Calculated properties

r2SCAN+D3(BJ)-ATM run on WVS4 (C2/m), sheet, 3 layers finished: cleavage energy = 0.38 J/m²
MACE-MPA-0+D3(BJ) (machine-learned potential) run on GaInSSe (P6₃mc), two-dimensional crystal, 1 layer finished: cleavage energy = 0.28 J/m²